Calculated properties

[HSE06 hybrid DFT] K5AgO2Se (P4/mmm): ΘD (elastic) = 226.3 K
[PET-OMat-S (machine-learned potential)] GdCoPbSi2 (Aem2): mean atomic volume = 19.5 Å³/atom
[DFT (PBEsol)] D024 TiPt3, (0001) plane strained biaxially by +2%: calculated bandgap energy = 0.00 eV
[AM05] HgZnS2 (R3m): lowest optical-branch frequency at the BZ center (negative for an imaginary mode) = 44.20 cm⁻¹